Calculated properties

r2SCAN meta-GGA run on RhNiGe in P6̄2m finished: total magnetic moment per atom = 0.0 μB per atom
r2SCAN+rVV10 run on orthorhombic barium metasilicate finished: total magnetic moment per atom = 0.0 μB per atom
r2SCAN meta-GGA run on Y₂CaCF₄ in R3̄m finished: total magnetic moment per atom = 0.0 μB per atom
r2SCAN+rVV10 run on half-Heusler TiFeTe finished: total magnetic moment per atom = 0.0 μB per atom
r2SCAN meta-GGA run on Pd₄PrCa₃ in P4/mmm (remark: 4f moments left out) finished: total magnetic moment per atom = 0.0 μB per atom
r2SCAN meta-GGA run on Sc₂AgNaO₄ in P3̄m1 finished: total magnetic moment per atom = 0.0 μB per atom
r2SCAN meta-GGA run on Ru₄SiP in P2₁/m (remark: the magnetic order is undecided) finished: total magnetic moment per atom = 0.1 μB per atom
r2SCAN meta-GGA run on Ba2Pt2SiAs in P21 finished: total magnetic moment per atom = 0.0 μB per atom
r2SCAN+rVV10 run on ThPd2GeSi in I4mm finished: total magnetic moment per atom = 0.0 μB per atom
r2SCAN meta-GGA run on TiSr₄Te₂O₁₂ in P4/m finished: total magnetic moment per atom = 0.0 μB per atom
r2SCAN meta-GGA run on SnTaSe2 in P-6m2 finished: total magnetic moment per atom = 0.0 μB per atom
r2SCAN meta-GGA run on La₂CaS₃F₂ in R3̄m finished: total magnetic moment per atom = 0.0 μB per atom
HSE06+D3 run on Pb2LaO3I in Pmma finished: total magnetic moment per atom = 0.0 μB per atom
r2SCAN+rVV10 run on AgK₂P in Cmcm finished: total magnetic moment per atom = 0.0 μB per atom
r2SCAN+rVV10 run on TaTl₃TeS₃ in R3m finished: total magnetic moment per atom = 0.0 μB per atom
r2SCAN+rVV10 run on Sn₂Cs₂O₃ in Pmmn finished: total magnetic moment per atom = 0.0 μB per atom
r2SCAN meta-GGA run on PdHg2 in P4/mmm finished: total magnetic moment per atom = 0.0 μB per atom
r2SCAN+rVV10 run on PdBa₆Cs₂ in P3̄m1 finished: total magnetic moment per atom = 0.1 μB per atom
r2SCAN+rVV10 run on Hf2GeS6 in P-3m1 finished: total magnetic moment per atom = 0.0 μB per atom
r2SCAN+D4 run on platinum ditelluride in Pbca finished: total magnetic moment per atom = 0.0 μB per atom
r2SCAN+D4 run on gamma-gallium(II) selenide in R3m finished: total magnetic moment per atom = 0.0 μB per atom
r2SCAN meta-GGA run on NbTiN₂ in R3̄m finished: total magnetic moment per atom = 0.0 μB per atom
r2SCAN meta-GGA run on BaNiAs in Pnma finished: total magnetic moment per atom = 0.0 μB per atom
BEEF-vdW run on Eu₂TeF₂ in I4/mmm finished: total magnetic moment per atom = 2.8 μB per atom
r2SCAN+rVV10 run on Hf2Hg in I4/mmm finished: total magnetic moment per atom = 0.0 μB per atom
r2SCAN meta-GGA run on Mg2ZnCl6 in P-31m finished: total magnetic moment per atom = 0.0 μB per atom
DFT (PBE) run on KBaPt4 in F-43m finished: total magnetic moment per atom = 0.0 μB per atom
r2SCAN meta-GGA run on KLuS2 in R-3m finished: total magnetic moment per atom = 0.0 μB per atom
r2SCAN meta-GGA run on caesium lithium tungstate in F4̄3m finished: total magnetic moment per atom = 0.0 μB per atom
r2SCAN+rVV10 run on defect chalcopyrite cadmium aluminum sulfide finished: total magnetic moment per atom = 0.0 μB per atom
r2SCAN+rVV10 run on InBaGeH in R3m finished: total magnetic moment per atom = 0.0 μB per atom
r2SCAN meta-GGA run on calcium fluoride hydride in P4₂/mmc finished: total magnetic moment per atom = 0.0 μB per atom